First-principles data

Crystal, Space group, Case, Functional, Result
RuCu3, P4/mmm, -, PET-OMat-S (machine-learned potential), shear modulus (Hill average) 53.22 GPa; Young's modulus (Hill average) 144.8 GPa; elastic constant C11 241.9 GPa; elastic constant C12 138.8 GPa; elastic constant C13 153.0 GPa; elastic constant C33 190.0 GPa
AlP, R-3m, on the lattice of GaP, DFT-PBEsol, shear modulus (Hill average) 39.67 GPa; Young's modulus (Hill average) 103.6 GPa; elastic constant C11 149.0 GPa; elastic constant C12 58.45 GPa; elastic constant C13 49.06 GPa